DFT results

| Formula | Symmetry | Theory | Result |
|---|---|---|---|
| CrCl2F4 | C2/m | r2SCAN+rVV10 | Cr–F nearest-neighbor distance 1.79 angstrom; NN Cl–Cl separation 1.96 angstrom |
| Ti3Ga2Al3 | Pmmm | DFT-r2SCAN | shear modulus μ 84.6 GPa; Young's modulus E 205 GPa; lateral contraction ratio ν 0.21; mass per unit volume 4.85 g/cm^3; K 119 GPa; universal anisotropy 0.18 |